Calculated properties

hexagonal Mg14ZnSn [P-6m2, #187] by r²SCAN -> theoretical band gap 0.0 eV
tetragonal Sc3PdCu [P4/nmm, #129], (001)-oriented surface by r²SCAN -> E_vac − EF 3.5 eV
CoRhGe2 [Pmc21] by r²SCAN -> modulus of rigidity (G) 87 GPa, modulus of elasticity in tension 222 GPa
trigonal Sc24Mg8B32F3 [P3m1, #156] by r²SCAN -> mean atomic volume 13 Å^3/atom
monoclinic CuV3O9 [C2/c, #15] by r²SCAN -> density 3.15 g/cm3, E_compound − E_competing phases 76 meV/atom, E_coh 5.41 eV per atom
monoclinic TlLaGe2O6 [C2/c, #15] by r²SCAN -> mean atomic volume 16 Å^3/atom
tetragonal Lu2MgPd2 [P4/mbm, #127] by r²SCAN -> mean atomic volume 21 Å^3/atom
tetragonal BaCu2O2 [I41/amd, #141], (001)-oriented surface by r²SCAN -> surface energy γ 0.8 J/m²
tetragonal IrIn3 [P42/mnm, #136] by r²SCAN -> E_f -0.3 eV per atom
monoclinic Sr8Cu4(AsO4)7(CO3)F [Pm, #6] by r²SCAN+U -> maximum magnetic moment on an individual atom 0.71 μB, saturation magnetic polarisation Js 0.00 T, energy advantage of parallel spin alignment over the best alternative arrangement -14 meV per magnetic atom
tetragonal Mn3TiN4 [I4/mmm, #139] by r²SCAN -> mean atomic volume 9 Å^3/atom
monoclinic Ca4In7RhO16 [Pm, #6] by r²SCAN -> density 6.35 g/cm3, E_compound − E_competing phases 6 meV/atom, E_coh 4.90 eV per atom